First-principles data

## Y4NiAu3 (space group #38)
r²SCAN results
bulk modulus B: 87 GPa

## BaYCuTe3 (space group Cmcm)
r2SCAN+rVV10 results
r2SCAN-BTE κ_l ∥ a at 300 K: 2.53 W m⁻¹ K⁻¹
b-axis κ_l at T = 300 K obtained by solving the BTE with the r²SCAN functional: 1.00 W m⁻¹ K⁻¹
r2SCAN BTE lattice thermal conductivity along c at 300 K: 1.33 W m⁻¹ K⁻¹
mean free path above which phonons carry half of the heat at 300 K (Boltzmann transport, r²SCAN): 17.2 nm
mean κ_lat at 300 K with no phonon–isotope scattering (r2SCAN phonon BTE): 1.63 W m⁻¹ K⁻¹
four-phonon contribution to the total scattering rate of heat-carrying phonons at 300 K (BTE, r2SCAN): 13.3 %

## Fe5Co4Ge (101) surface (space group #12)
r²SCAN results
surface energy σ: 2.39 J m⁻²

## skutterudite Rh2Ge3S3
r²SCAN results
net magnetization: 0.00 μB/atom

## La2OS2 (space group P21/c), (100) surface
r²SCAN results
surface energy σ: 0.80 J m⁻²

## D023-ZrGa3 (116) surface
LDA results
work function φ: 4.31 eV

## Y2PtGe (space group P21/m)
r²SCAN results
net magnetization: 0.00 μB/atom

## CuAu-ordered copper gallium sulfide
r²SCAN results
κ_L along the highest-κ direction at 300 K (r2SCAN, BTE): 13.32 W m⁻¹ K⁻¹